The band of the bend of OH bonded to Si (the 2nd highest in wavenumber of 3 such; one mode per cell) at the reacting site after the step O-H* + SiMe2(NMe2)2 → O-SiMe(NMe2)2* + CH4 on OH-terminated amorphous SiO2 (4.1 OH nm⁻²) (cell area 1.5 nm²) was studied in r²SCAN+rVV10 (remark: such values missed their lab check in r2SCAN+rVV10; one small patch, and a learned potential made the glass; the product may have lower forms), where its harmonic frequency ω equals 1071 cm-1 and its vibrational wavenumber in the harmonic approximation with hydrogen exchanged for deuterium equals 797 cm-1.